Q: What does PBE give for BaCaHf2O6 (Amm2) (remark: doubtful)?
A: The hole mass (harmonic mean over directions) is 2.094 m_e.

Q: What does PET-MAD-S 1.6 (machine-learned potential) give for Zr2AlN MAX phase?
A: The volume is 16.4 Å³ per atom.

Task: estimate the PBEsol result for the Sr-Al compound SrAl4 (I4/mmm, tetragonal) ((100) plane strained biaxially by +0.8%).
Answer: lowest optical phonon at the zone centre (negative if imaginary) 65.27 cm⁻¹

Q: What does PBE0 give for AlIn5SbAs5 (Pm)?
A: The calculated smallest direct gap is 1.192 eV.

Q: What does LDA give for the cadmium indium oxide Cd3In2O6 (R3m, rhombohedral)?
A: The formation energy is -1.60 eV per atom.

Q: What does vdW-DF-C09 give for the Mn-Fe-Pd-Ni compound MnFe2Pd3Ni6 (Pmm2, orthorhombic)?
A: The density of states within about 0.4 eV of the Fermi level is 0.813 states/eV per atom, the spin polarisation near the Fermi level is -40.02 % and the largest spin moment on one atom is 3.341 μB.

Q: What does WC give for Fe2Co6NiSi3 (I4/mmm)?
A: The magnetic moment is 1.00 μB per atom.

Q: What does PBE give for pyrite-type CdSe2 ((001) plane strained biaxially by -1%)?
A: The hole mass (harmonic mean over directions) is 0.397 m_e.

Q: What does PBE+D3(BJ) give for Mo4 S1 Se3 Te4 (P3m1, trigonal) ((0001) plane strained biaxially by -1.6%)?
A: The energy relative to the unstrained cell is 7.447 meV/atom and the mean in-plane stress, positive in tension is -3.362 GPa.

Task: estimate the PET-OMat-S (machine-learned potential) result for the molybdenum titanium nitride MoTiN2 (C2, monoclinic).
Answer: lowest optical phonon at the zone centre (negative if imaginary) -173.7 cm⁻¹

Task: estimate the HSE06@PBE result for ordered SnS1.5Se0.5 (Cm, monoclinic) (Cm ordered phase, 33% dissimilar pairs).
Answer: calculated band gap 1.28 eV

Task: estimate the HSE06@PBE result for orthorhombic NaTaO3 (Pnma, orthorhombic) (4 GPa).
Answer: calculated smallest direct gap 4.676 eV
Experiment gives NaTaO3 (perovskite, Pnma) at ambient pressure a band gap of 4.0 eV (approximate).

Task: estimate the PBE result for a sheet of TaPbPCl.
Answer: lattice constant a 3.353 Å, mean distance to the nearest neighbour 2.561 Å and height between the outermost atoms 5.963 Å

Task: estimate the B3LYP result for ordered In0.25Al0.75As (P-43m, cubic).
Answer: calculated smallest direct gap 2.408 eV

Q: What does PBE give for Pb6 S5 Se1 (P-3m1, trigonal) ((0001) plane strained biaxially by +1.5%)?
A: The lattice constant a is 4.336 Å, the lattice constant c is 20.62 Å, the density is 7.330 g/cm³, the mean distance to the nearest neighbour is 3.030 Å, the shortest distance from Se to its first shell of neighbours is 3.100 Å and the longest distance from Se to its first shell of neighbours is 3.100 Å.

Task: estimate the PBEsol result for LaLiOS (P4/nmm).
Answer: formation energy -2.53 eV per atom

Task: estimate the rev-vdW-DF2 result for H12CuPbN2O6 (P-1).
Answer: volume 8.1 Å³ per atom

Q: What does MACE-MPA-0 (machine-learned potential) give for the Mn-Cu-Zn-Al compound MnCuZnAl (P4mm, tetragonal)?
A: The formation energy is -0.16 eV per atom.

Q: What does RPBE give for cubic perovskite PbHfO3?
A: The electron effective mass is 0.28 electron masses.

Q: What does LDA give for zinc-blende GeC (F-43m, cubic) ((110) plane strained biaxially by -2.25%)?
A: The electron effective mass is 0.32 electron masses.

Task: estimate the MS2 result for a 2D sheet of magnesium oxide MgO.
Answer: ionization energy 5.03 eV

Q: What does PBE give for ordered GeS0.25Se0.75 (Pm, monoclinic) (remark: doubtful)?
A: The hole mass (harmonic mean over directions) is 0.567 m_e.

Q: What does PBEsol give for Pb2TeS (R-3m) (+3% biaxial strain in the (0001) plane)?
A: The lowest optical phonon at the zone centre (negative if imaginary) is 22.00 cm⁻¹.

Q: What does rev-vdW-DF2 give for Ga1 Ge2 Sb1 Te5 (P3m1, trigonal) ((0001) biaxial strain, ε∥ = +1.5%, ε⊥ = 0)?
A: The density of states within about 0.2 eV of the Fermi level is 0.283 states/eV per atom, the energy relative to the unstrained cell is 3.655 meV/atom and the mean in-plane stress, positive in tension is 1.378 GPa.

Q: What does PBE give for a 2D sheet of Bi1 Sb1 Se3 (+2% uniaxial strain along the shortest lattice vector)?
A: The energy relative to the unstrained cell is 2.171 meV/atom and the uniaxial stress, positive in tension is 1.191 N/m.

Task: estimate the PBE+D3(BJ) result for In3GaSe3S (P3m1) (+1.5% biaxial strain in the (0001) plane, other dimensions held).
Answer: calculated band gap 0.24 eV

Q: What does PBEsol give for the hafnium zirconium nitride Hf5ZrN6 (P2/m, monoclinic) (sheared by +1.12% between the [010] and [001] axes)?
A: The density of states within about 0.4 eV of the Fermi level is 0.291 states/eV per atom, the energy relative to the unstrained cell is 0.939 meV/atom and the shear stress is 2.375 GPa.

Q: What does MACE-MPA-0 (machine-learned potential) give for Ge1 Pd1 Si2 Ti2 (P4mm, tetragonal) (4 GPa)?
A: The volume is 14.7 Å³ per atom.

Task: estimate the PBEsol0 result for GaAlBN3 (P3m1).
Answer: calculated smallest direct gap 5.278 eV

Q: What does PBEsol give for Hf4Zn3 (P6/mmm)?
A: The density is 12.19 g/cm³, the mean distance to the nearest neighbour is 2.708 Å, the lattice constant a is 5.172 Å, the lattice constant c is 5.351 Å and the mean distance from the Zn site to its 12 nearest neighbours is 2.859 Å.

Task: estimate the PBEsol result for Br1 I2 Na3 (P-3m1, trigonal).
Answer: volume 30.5 Å³ per atom

Task: estimate the PBE result for Ga2PAs (P3m1) (on the lattice of In2PAs).
Answer: lowest optical phonon at the zone centre (negative if imaginary) 74.16 cm⁻¹